Ti-Mo compound TiMo (Pm-3m)
functional: WC
density of states within about 0.2 eV of the Fermi energy: 1.716 states/eV per atom
average band velocity magnitude at E_F: 4.176 10⁵ m/s
energy relative to the Cmmm phase: 43.42 meV/atom

Ba2CaOsO6 (Fm-3m), at 3 GPa
functional: PBEsol
density of states within about 0.2 eV of the Fermi energy: 0.522 states/eV per atom
spin polarization near the Fermi level: 57.48 %

Re1 Se1 Te1, atomically thin sheet
functional: WC
density of states within about 0.2 eV of the Fermi energy: 0.798 states/eV per atom

Nb-Ir-Cu compound Nb4IrCu3 (P4/mmm)
functional: revPBE
density of states within about 0.2 eV of the Fermi energy: 0.784 states/eV per atom

titanium(III) oxide (R-3c), with the lattice vectors of Fe2O3
functional: PBE
remark: doubtful
density of states within about 0.2 eV of the Fermi energy: 0.318 states/eV per atom

niobium molybdenum selenide NbMoSe4 (P-6m2)
functional: rev-vdW-DF2
density of states within about 0.2 eV of the Fermi energy: 0.474 states/eV per atom

Mn-Au compound MnAu4 (I4/m)
functional: SCAN
density of states within about 0.2 eV of the Fermi energy: 0.283 states/eV per atom
spin polarization near the Fermi level: -3.69 %
highest spin moment of any atom: 4.185 μB
measured: ordered moment 4.15 μB (for Mn, ordered alloy)

Ge2 In1 Sb1 Te5 (P3m1), +0.8% uniaxial strain parallel to [1-100]
functional: rVV10
density of states within about 0.2 eV of the Fermi energy: 0.342 states/eV per atom
strain energy per atom: 0.267 meV/atom
uniaxial normal stress (compression negative): 0.353 GPa

calcite-type vanadium borate, -2.4% equibiaxial strain in (0001)
functional: PBE
density of states within about 0.2 eV of the Fermi energy: 0.371 states/eV per atom
spin polarization near the Fermi level: 100 %
highest spin moment of any atom: 1.897 μB

hafnium molybdenum nitride HfMo3N4 (P-3m1), -3% equibiaxial strain in (0001)
functional: PBE
density of states within about 0.2 eV of the Fermi energy: 0.359 states/eV per atom
strain energy per atom: 38.39 meV/atom
average in-plane stress (σ_xx + σ_yy)/2 (tensile > 0): -20.17 GPa

Ag4CuAl5 (P-6m2), -2.25% uniaxial strain along [0001]
functional: LDA
density of states within about 0.2 eV of the Fermi energy: 0.274 states/eV per atom

tungsten niobium oxide WNbO4 (Cmmm)
functional: PBE
density of states within about 0.2 eV of the Fermi energy: 0.504 states/eV per atom

PtNi3Cu2Al4 (P3m1)
functional: AM05
density of states within about 0.2 eV of the Fermi energy: 0.513 states/eV per atom

C2 Si1 W1 (P63mc)
functional: r²SCAN
density of states within about 0.2 eV of the Fermi energy: 0.335 states/eV per atom

Ru2CoPtAl4 (P4/mmm)
functional: r²SCAN
density of states within about 0.2 eV of the Fermi energy: 0.353 states/eV per atom

orthorhombic copper germanium selenide, -0.5% equibiaxial strain in (001)
functional: PBE
density of states within about 0.2 eV of the Fermi energy: 0.172 states/eV per atom
strain energy per atom: 0.256 meV/atom
average in-plane stress (σ_xx + σ_yy)/2 (tensile > 0): -0.351 GPa